Simulation summary

r2SCAN run on monoclinic Ca2InSbO6 (space group C2/m), +1.6% biaxial (100) strain at constant perpendicular cell length finished: mean nearest-neighbor separation = 2.087 Å, shortest bond length from O to its first coordination sphere = 1.998 Å, d_max from O to its first coordination shell = 2.454 Å
r2SCAN run on hexagonal CaAlPO (space group P63mc), lattice fixed to that of CaAlAsO finished: mean nearest-neighbor separation = 2.078 Å, average of the 3 shortest interatomic distances from the P site = 2.407 Å
r2SCAN run on cubic TiCu7 (space group Fm-3m), lattice fixed to that of TiIr7 finished: mean nearest-neighbor separation = 2.720 Å, average of the 12 shortest interatomic distances from the Cu site = 2.720 Å
r2SCAN run on tetragonal MoCu4Al3 (space group P4/mmm), lattice fixed to that of MoRu4Al3 finished: mean nearest-neighbor separation = 2.584 Å, average of the 8 shortest interatomic distances from the Cu site = 2.608 Å